compound, space group, case, theory, remark, result
tetragonal Y₂AgGe₂, No. 127, "neutral nitrogen interstitial defect (Nᵢ), 30-atom simulation cell", r²SCAN+SOC, -, DOS within ~0.4 eV of EF 0.355 states/eV per atom
enargite-type Cu₃SbS₄, -, "hafnium substituting for antimony (Hf_Sb), 1 in every 4 substituted", HSE06, -, DOS within ~0.4 eV of EF 0.301 states/eV per atom
orthorhombic Ca₂Ta₂₅C₂₇, No. 71, pair in the close arrangement, PBEsol, -, DOS within ~0.4 eV of EF 0.296 states/eV per atom
triclinic ordered BaSbAs₀.₅P₁.₅, No. 1, -, HSE06, -, DOS within ~0.4 eV of EF 0.035 states/eV per atom
monoclinic Y₂Sc₂BBr₅, No. 12, "neutral scandium on the yttrium site (Sc_Y), 30-atom simulation cell", LDA, -, DOS within ~0.4 eV of EF 0.417 states/eV per atom
hexagonal MnCoGe, No. 194, "iron substituting for manganese (Fe_Mn), doped with 25% iron", PBEsol, -, DOS within ~0.4 eV of EF 0.847 states/eV per atom; spin polarization near EF -20.38 %; total spin magnetic moment of the cell 11.22 Bohr magnetons; largest atomic spin magnetic moment 2.678 Bohr magnetons
orthorhombic Zr₂NiPdBi₂, No. 25, -, rev-vdW-DF2, -, DOS within ~0.4 eV of EF 0.743 states/eV per atom; alloy formation enthalpy from the Pmma parent compounds ZrNiBi and ZrPdBi 16.05 meV/atom
monoclinic Na₂CrMoO₄, No. 10, -, PBEsol, doubtful, DOS within ~0.4 eV of EF 0.186 states/eV per atom; spin polarization near EF -17.59 %; largest atomic spin magnetic moment 2.127 Bohr magnetons